Within r2SCAN+rVV10, a self-trapped hole in C18H18Br2N2 [P21/c] is found to have a trapping energy of 0.47 eV, a level above valence band of 1.49 eV and a distortion energy of 1.02 eV.
A substitutional antimony impurity at the tin site (SbSn) in chalcopyrite As2BeSn [I-42d] (in the growth that favours it most) was studied in r2SCAN with HSE06 band edges, where its formation energy with Fermi level at valence band top (charge +1) equals 0.17 eV, its formation energy with Fermi level at valence band top (charge 0) equals 1.07 eV and its formation energy with Fermi level at valence band top (charge -1) equals 2.23 eV.
Within DFT (r2SCAN), a disordered solid solution of La0.875Y0.125VO4 [I41/amd] is found to have a mean nearest neighbour distances (La–O) of 2.51 Å and a mean nearest neighbour distances (Y–O) of 2.41 Å.
the IrSi2Y2(010) surface [C2/m] (IrSi2Y2 termination above IrSi2Y2) was studied in DFT (r2SCAN), where its work function equals 3.79 eV.
In/Pd site exchange in In3Pd2 [P-3m1] (charge: 0) was studied in DFT (r2SCAN), where its energy to exchange two nearby atoms equals 1.79 eV.
rocksalt GaTe [Fm-3m] was studied in DFT (r2SCAN), where its calculated band gap equals 0.00 eV. As measured, GaTe (monoclinic, C2/m) has a band gap of 1.8 eV (direct).
the Ag2BaS2Se2Sn(22-1) surface [C2] (half a layer of Ag termination above Ba and, on the other side, half a layer of Ag termination above Se) was studied in r2SCAN+rVV10, where its mean surface energy equals 0.61 J/m² and its mean tensile surface stress averaged over directions equals 0.6 N/m.
Within DFT (r2SCAN), the neutral palladium vacancy (VPd) in Pd3Si [Pnma] (site 4c at 0.01 0.25 0.1, Pd-rich) is found to have a formation energy of 1.50 eV.
Within hybrid DFT (HSE06), the GeIn2S4(110) surface [C2/m] (half a layer of Ge termination above S, from the bulk band edges) is found to have an ionization potential of 5.39 eV.
the Se2SmTl(10-110) surface [R-3m] (Se termination above TlSm, from the bulk band edges) was studied in hybrid DFT (HSE06) (remark: 4f levels left out), where its electron affinity equals 2.95 eV.
Within hybrid DFT (HSE06), a silicon-on-carbon antisite (SiC) in 4H-CSi [P63mc] (site 2a at 0 0 0.19) is found to have a transition level above valence band (+1/0) of 0.33 eV and a transition level below conduction band (+1/0) of 2.81 eV.
Within DFT (r2SCAN), the L12 TiZn3(110) surface [Pm-3m] (half a layer of Zn termination above TiZn) is found to have a surface energy of 1.64 J/m².
Within r2SCAN+rVV10 with HSE06 band edges, a substitutional fluorine impurity at the tellurium site (FTe) in Be2MgTe3 [Cc] (site 4a at 0.36 0.4 0.1) is found to have a transition level above valence band (+1/-1) of 1.85 eV and a transition level below conduction band (+1/-1) of 0.90 eV.
the O8SiSn6(10-10) surface [P63mc] (Sn termination above O) was studied in DFT (r2SCAN), where its outer atoms move out from slab middle (Sn) equals -0.15 Å.
Within r2SCAN+rVV10 with HSE06 band edges, a substitutional arsenic impurity at the sulfur site (AsS) in BaS3 [P-421m] (site 2c at 0 0.5 0.21, in the growth that favours it most) is found to have a formation energy with Fermi level in mid gap of 1.12 eV.
the CuPd3Sn4Sr2(001) surface [P-4m2] (half a layer of Sr termination above Sn) was studied in DFT (r2SCAN), where its work function equals 2.44 eV.